Calculated properties

Within r²SCAN+rVV10, the band of the bend of OH bonded to two Hf (the highest in wavenumber of 6 such; one mode per cell) at the reacting site before the step O-H* + O-HfCl3* → (O)2HfCl2* + HCl (earlier: HfCl4 binds at O-H and loses Cl as HCl) on amorphous HfO2 with 6.7 OH/nm² (slab model with a cell area of 1.2 nm²) (remark: such values missed their lab check in r2SCAN+rVV10; one small patch, and a learned potential made the glass) is found to have a harmonic wavenumber of 1320 cm-1 and a harmonic wavenumber with D in place of H of 955 cm-1.
An In atom (bonded to 5 O and 1 H; to 5 O without the defect; 2.40 Å from the defect) at an O vacancy holding one H (charge -1; as H on metal; the missing O was bonded to 4 In; nearest metals In at 2.1 Å, In at 2.1 Å, In at 2.5 Å, In at 2.6 Å and In at 2.8 Å) in non-crystalline In–Ga–Zn oxide with [In]:[Ga]:[Zn] = 3:1:1 was studied in DFT-r2SCAN (remark: not checked against measurements; a learned potential made the glass; it may ionize in a larger cell; metals trap two of the electrons, and in HSE06 such forms are almost never as stable as charge +1; without the cell's charged background, about 0.2 eV higher per unit of positive charge; with the core hole its sign may differ), where its initial-state In 1s binding-energy shift (relative to its element's mean in the defect-free film) equals -0.41 eV and its initial-state In 1s binding-energy shift (relative to the same atom without the defect) equals 0.03 eV.
the transition state of the gas-phase oxygen transfer Rh(MeCp) + N2O → RhO(MeCp) + N2 (singlet pathway) was studied in ωB97X-D3(BJ) (remark: spin-contaminated), where its N-O distance (breaking bond) equals 1.23 Å, its N-O Mayer bond order (breaking bond) equals 1.54, its Rh-O distance (forming bond) equals 3.21 Å and its Rh-O Mayer bond order (forming bond) equals 0.09.
the gas-phase abstraction from the aluminum complex Al(N(CH3)2)3 by Cl, yielding Al(CH3NCH2)(N(CH3)2)2 and HCl was studied in r²SCAN-D4//ωB97X-D3(BJ), where its reaction enthalpy at 298 K equals -67.5 kJ/mol.
Within rev-vdW-DF2, SiCl4 adsorbed on Si-terminated PtSi(011) (axes b < a < c) precovered with 5.1 Cl per nm² (1.58 nm² cell) is found to have a net Bader charge on the adsorbate of 0.00 e, a work function change on adsorption of 0.01 eV and a highest harmonic wavenumber of the adsorbate of 592 cm-1.
Hf on Ga's site next to a vacancy of Ga in beta-Ga2O3 (C2/m) (on the Ga site with 4 O neighbours at a mean 1.84 Å and the Ga site with 4 O neighbours at a mean 1.84 Å, net spin 1 μB at charge -1 and 0 μB at charge -2, in a metastable form at charge -2) was studied in DD-r²SCAN (remark: it has rearranged away from the named sites; one charge is never the lowest (negative U); such values missed their lab check), where its relaxation energy (charge -1, from the geometry of charge -2) equals 1.35 eV, its Huang Rhys factor (charge -1, from the geometry of charge -2) equals 35, its effective phonon energy (charge -1, along the -1/-2 configuration coordinate) equals 34 meV, its relaxation energy (charge -2, from the geometry of charge -1) equals 1.41 eV, its Huang Rhys factor (charge -2, from the geometry of charge -1) equals 33 and its effective phonon energy (charge -2, along the -1/-2 configuration coordinate) equals 38 meV.
Within r²SCAN+rVV10, (Na, Nb) co-substituted perovskite SrTiO3 (1 Na on Sr sites and 1 Nb on Ti sites per 8 formula units) (Cm (No. 8), one SQS, σ_ij = 0) (remark: not checked against measurements) is found to have a share of O in the valence band edge of 0.98, a share of Ti in the conduction band edge of 0.74, a share of Nb in the conduction band edge of 0.18 and a share of O in the conduction band edge of 0.06.
Within PW6B95-D3(BJ)//ωB97X-D3(BJ), the reactant complex of the gas-phase oxidative addition Ru(acac)2(CO) + N2H4 → Ru(acac)2(NH2)2(CO) (singlet; acac: acetylacetonate) (remark: not checked against measurements) is found to have an enthalpy at 298 K relative to the separated reactants of -129.4 kJ/mol.
Within PBEsol with a finer k-mesh on r²SCAN+rVV10 geometries, a short-circuited metal-insulator-metal stack (metal: Mo(110), insulator: wurtzite Al0.67Sc0.33N(0001)) (8 cation planes thick, ordered alloy with zigzag chains of the rarer cation, bcc Mo strained to fit the film, single domain, with Ga in place of all the outermost cations at its top interface) (remark: not checked against measurements; an interface reacted) is found to have an energy difference between the polarities (polarized up minus down) of -0.65 J/m².
Within DFT-HSE06, carbon substituting for oxygen near the interface of amorphous SiO2 on amorphous InGaZnO4 (6.7 Å deep in a-InGaZnO4, measured from interface 2) (remark: one site in one model; one charge is only metastable; includes a wider rearrangement of the stack; an unsure charge correction; its depth differs with its charge; this method missed its lab check) is found to have a transition level above valence band of amorphous InGaZnO4 (+6/+5) of 4.84 eV.
Within TASK on r²SCAN geometries, Pmc2₁ MgZnO2 with an Sb-for-Mg substitution level of 3.12% (6.6×10²⁰ cm⁻³) (ordered alloy, neutral dopants in a periodic supercell, undoped r2SCAN lattice parameters, without SOC) (remark: not checked against measurements) is found to have a theoretical mean energy of the impurity band in the gap (above the valence band edge) of 0.79 eV, a theoretical bottom of the impurity band in the gap (above the valence band edge) of 0.75 eV, a theoretical top of the impurity band in the gap (above the valence band edge) of 0.81 eV, a filling of the impurity band in the gap of 100 %, a share on Sb of the impurity band in the gap of 23 % and a share on Sb's neighbors of the impurity band in the gap of 58 %.
Within rev-vdW-DF2, the band of the rock of NH2 bonded to N (mixed with the bend of NH bonded to Mo and N; one mode per cell) at the reacting site after the step O-MoCl4* + N2H4 → O-MoCl3(NHNH2)* + HCl (earlier: MoCl5 binds at O-H and loses Cl as HCl) on alpha-cristobalite SiO2 (101) surface carrying 4.9 × 10¹⁴ single silanols/cm² (slab model with a cell area of 1.6 nm²) (remark: not checked against measurements; the product may have lower forms) is found to have an infrared intensity (per cell, field normal to the surface) of 0.2 km/mol.
Within rev-vdW-DF2, the reaction Al(N(CH3)2)(MeCp)* → Al(MeCp)* + N(CH3)2* on Al-terminated D023-ZrAl3(110) is found to have a Al-N distance in the transition state (breaking bond) of 3.12 Å, a magnitude of the transition state's imaginary frequency (rigid slab) of 31 cm-1, a net Bader charge on the adsorbate in the transition state of -0.76 e and a zero-point correction to the forward barrier of -0.02 eV.
A Ga atom (with a share of the trapped electrons; neighbours O at 1.87, 1.96 and 2.21 Å; nearest metal In at 2.68 Å; 1.25 Å from the defect) at an O vacancy (charge 0; the missing O was bonded to 1 In and 2 Ga; nearest metals Ga at 1.2 Å, In at 2.2 Å, Ga at 2.6 Å, Ga at 2.8 Å and Ga at 3.5 Å) in amorphous In-Ga oxide (In:Ga = 1:2) was studied in HSE06 on r²SCAN geometries (remark: such values missed their lab check; a learned potential made the glass), where its quadrupole coupling C_Q of ⁷¹Ga equals 32.3 MHz and its field-gradient asymmetry η equals 0.36.
Within harmonic transition-state theory on r²SCAN+rVV10//rev-vdW-DF2, the surface reaction RuO4* → RuO3* + O* on CsCl-type RuSi (110), Ru/Si-terminated, carrying 6.2 Cl per nm² beforehand (periodic surface cell of 0.97 square nanometres) (remark: the same calculation in rev-vdW-DF2 missed its lab check on clean surfaces' barriers; the surface itself rearranges; the layer rearranges into a higher form than its reference, and a lower one may exist; the saddle has no imaginary mode on a rigid slab; the search may have missed a lower arrangement of the layer; may be too fast, as any rise to the separated fragments isn't counted) is found to have a log10 of the forward rate constant in s⁻¹ (200 °C) of 10.4, a log10 of the forward rate constant in s⁻¹ (300 °C) of 10.8 and a log10 of the forward rate constant in s⁻¹ (400 °C) of 11.2.
Within HSE06 on r²SCAN+rVV10 geometries, Y- and H-doped o-HfO2 (Pca2₁), Y on 6.25% of cation sites and H on 3.12% of anion sites (zero stress, single Hf30Y2O62H2 SQS, homogeneous polarization switching via the tetragonal phase) is found to have a theoretical band gap (at the transition state) of 6.06 eV.
Within B3LYP-D4/C-PCM, the first transition state in the aqueous cleavage of the Si-Si bond of Si(OH)3-SiF3 (a cluster model of silicon) by HF (3 further explicit waters, etchant at 1 mol/L, associative path; at this point: Si-F forms and 2 H transfers) is found to have a Si-Si distance (bond to the leaving group) of 2.316 Å, a magnitude of the imaginary frequency of 110 cm-1, a Si-F distance (forming bond) of 2.092 Å and an angle between the forming bond and the bond to the leaving group of 73 degrees.
outward diffusion of F at the Si/Ti-terminated TiSi(210) surface (axes b < c < a, 1.0 F atoms/nm², from its most stable site 2.15 to 4.3 Å deep to that up to 2.15 Å deep) was studied in BEEF-vdW on rescaled rev-vdW-DF2 geometries (remark: not checked against measurements; the saddle leads to a state with a displaced host atom; not the effective barrier, as the route passes a lower minimum that would trap the atom), where its energy of the saddle point relative to the starting site (without zero-point energy) equals 0.62 eV.
An O atom (bonded to H and C, and to La of the surface; donating an H bond to O) of intact adsorbed acetylacetone (enol) on bare hexagonal La2O3(0001) (coverage 0.83 per nm²) was studied in PBEsol ΔSCF on r²SCAN+rVV10 geometries (remark: its lab check passed, but had no case like this; the substrate's O line converged slowly; at best metastable, as a reacted form is lower; a little less sure, as it converged slowly), where its core-level O 1s binding-energy shift (relative to the substrate's own line) equals 3.30 eV.
A C atom (bonded to H and 2 C; C-C 1.41 Å; one of 4 alike) of intact adsorbed aniline on AlN(0001) surface with three F atoms per four surface Al atoms (1.00 nm⁻² coverage) was studied in r²SCAN on r²SCAN+rVV10 geometries (remark: the slab has an unscreened polarization field; a bond of the surface opens), where its Bader charge of C (ground state) equals -0.31 e, its Bader charge of C (with the core hole, counting its charge) equals -1.38 e and its adsorbate's gain of Bader electrons with the core hole (which overstates the charge transfer) equals 0.19.
an O vacancy near the interface of HfO2/SiO2 on Si(001) (1.7 Å into the amorphous SiO2 from interface 3, the second interface of SiO2 with HfO2, at a site bonded to 2 Si) was studied in DFT-r2SCAN (remark: one site in one model; a metastable level in HSE06; not converged with the cell's size; the same calculation in HSE06 missed its lab check), where its transition level above valence band of Si (+2/+1) equals 0.61 eV.
gaseous CoI3 (name: cobalt triiodide) was studied in G0W0@ωB97X-D3(BJ)//ωB97X-D3(BJ) (remark: not checked against measurements), where its binding energy of occupied level 1 (counted from the highest, with levels of like energy grouped) equals 9.1 eV, its binding energy of occupied level 2 (counted from the highest, with levels of like energy grouped) equals 9.7 eV, its binding energy of occupied level 3 (counted from the highest, with levels of like energy grouped) equals 9.9 eV, its binding energy of occupied level 4 (counted from the highest, with levels of like energy grouped) equals 10.1 eV, its binding energy of occupied level 5 (counted from the highest, with levels of like energy grouped) equals 10.1 eV and its binding energy of occupied level 6 (counted from the highest, with levels of like energy grouped) equals 10.3 eV.
the reaction SiBr2* → SiBr* + Br* on Si-terminated NbSi2(10-12) precovered with 15.6 Si per nm² (1.53 nm² cell) was studied in r²SCAN+rVV10//rev-vdW-DF2 (remark: the same calculation in rev-vdW-DF2 missed its lab check on clean surfaces' barriers; the surface itself rearranges; the layer rearranges into a lower form than its reference; an adsorbed state may be short-lived; the layer has a lower arrangement that the search missed; the layer is metastable), where its reverse activation barrier from the separately adsorbed products equals 0.91 eV.
An In atom (bonded to 6 O at 2.08 to 2.34 Å) in amorphous In-Zn-O with In:Zn = 2:1 (sample 5, generated by quenching, no defect introduced) was studied in r²SCAN with semicore states (remark: such values missed their lab check, which had only other elements; a learned potential made the glass), where its quadrupole coupling C_Q of ¹¹⁵In equals 267 MHz.